First-principles data

| Crystal | Space group | Case | Method | Remark | Result |
|---|---|---|---|---|---|
| In₂CF₂ | P3̄m1 | - | DFT (PBEsol) | without LO-TO splitting | highest phonon wavenumber at q = 0 (without LO–TO splitting) 455 1/cm |
| ZnBeSeTe | Pmm2 | (010) biaxial strain, ε = -2% | DFT (PBEsol) | - | lowest zone-centre optic mode frequency (negative when imaginary) 79.49 1/cm |
| Ag₂RbPS₄ | I4̄2m | - | PET-OMat-S (machine-learned potential) | - | lowest zone-centre optic mode frequency (negative when imaginary) 19.12 1/cm |
| intermetallic Au₂AgIn₂Sn | R3m | - | hybrid DFT (HSE06) | - | mean density of states in a window of roughly ±0.2 eV centred on EF 0.314 states/eV per atom |
| intermetallic TiNbCo₅Al | Pmm2 | - | DFT (r2SCAN) | - | a-axis length 3.414 Å; unit cell dimension b 3.717 Å; c-axis lattice parameter 7.531 Å; calculated density 8.035 g/cm³; ⟨dNN⟩ 2.480 Å |
| intermetallic Ti₈AgPdZn₂ | I4/mmm | uniaxial strain ε = -1% along [001] | DFT (PBEsol) | - | calculated energy gap 0.00 eV |
| magnesium indium boride (MgInB₄) | P6/mmm | - | WC | - | mean density of states in a window of roughly ±0.2 eV centred on EF 0.185 states/eV per atom |
| W₃Ta₂C₂N₃ | P3m1 | - | DFT (r2SCAN) | - | formation enthalpy -0.60 eV per atom |